1. Cu₂TlAlSe₄ (space group I-42m): SevenNet-0 (machine-learned potential) energy of formation -0.4 eV per atom
2. Ta₄NbC₄ (space group I4/m): MACE-MPA-0 (machine-learned potential) elastic constant C44 144.2 GPa, Poisson's ratio (Hill average) 0.267, longitudinal speed of sound in a polycrystal 6.263 km/s, transverse speed of sound in a polycrystal 3.531 km/s, elastic Debye temperature 508.4 K